Ag3LiCd2 (space group P-3m1) / PBE+D3(BJ) (remark: doubtful: it includes the strain energy of another functional's geometry) / energy of mixing from AgCd and AgLi in the Pm-3m structure: -17.94 meV/atom